DFT results

compound & symmetry & case & theory & electron effective mass [m_0] \\
\hline
α-SnSe & No. 62 & +3.38% shear, axes [010] and [001] & GLLB-SC & 0.22 \\